Q: What does PBE+D3 give for a neutral Zn vacancy in InGaZnO$_4$ (IGZO) (#160) (28-atom simulation cell, with respect to the elemental phases) (remark: doubtful: it includes the strain energy of another functional's geometry)?
A: The E$_f$ is 6.43 eV.

Task: estimate the GGA-PBE result for the (001) surface of scheelite-type RbTcO4 (I41/a) (9.8 Å film).
Answer: ionization potential 7.17 eV

Task: estimate the PBE+D3 result for a neutral Bi vacancy (next to 6 Se) in laitakarite (Bi$_4$Se$_3$) (#166) (cell size N$_{atoms}$ = 28) (remark: doubtful: the moment doesn't fit the electron count, so bands are partly filled on this k-mesh).
Answer: total spin magnetic moment of the cell 0.615 μ_B and largest single-site spin moment (m$_{max}$) 0.090 μ_B

Q: What does SevenNet-0 (machine-learned potential) give for a (10$\bar{1}$0)-oriented surface of TaN (tantalum mononitride) (#194) (5.0 Å thin film)?
A: The surface energy γ is 1.36 J/m2.

Task: estimate the PBE0@PBE result for the (010) surface of SrSnS3 (Pnma) (3.9 Å film).
Answer: calculated band gap E$_g$ 4.49 eV

Q: What does r2SCAN meta-GGA give for a (010)-oriented surface of HfZrO$_4$ (#59) (5.3 Å thin film)?
A: The average nearest-neighbor distance ⟨d$_{NN}$⟩ is 2.063 Å, the film thickness (nucleus to nucleus) is 3.801 Å and the minimum distance between any two atoms is 2.022 Å.

Task: estimate the PBE+D3 result for a (0001)-oriented surface of GaInO$_3$ (#148) (9.3 Å thin film).
Answer: electron affinity 4.11 eV

Q: What does PBEsol+D3(BJ) give for a neutral As vacancy (site 1 of 5) in AlIn$_4$As$_5$ (#8) (30-atom simulation cell, with respect to the elemental phases) (remark: doubtful: it includes the strain energy of another functional's geometry)?
A: The E$_f$ is 2.90 eV.

Q: What does PBE0@PBE give for a (001)-oriented surface of α-PbO2-type germania (7.3 Å thin film)?
A: The calculated band gap E$_g$ is 4.55 eV.
When bulk GeO2 (rutile, P42/mnm) is measured, the band gap is 4.68 eV.

Q: What does PET-OMat-S (machine-learned potential) give for Fe replacing Mo in a sheet of MoS$_2$ (molybdenum disulphide) (sublattice concentration 1/12)?
A: The energy of substitution is 2.50 eV.

Q: What does MACE-MPA-0 (machine-learned potential) give for O substituting for N (next to 3 Al and 1 Ga) in Ga3AlN2P2 (P3m1) (1 in 8)?
A: The energy of substitution is -2.06 eV.

Task: estimate the DFT-LDA result for a two-dimensional (2D) nanosheet of Al$_2$TeSe (#160) (1L).
Answer: electron affinity 3.84 eV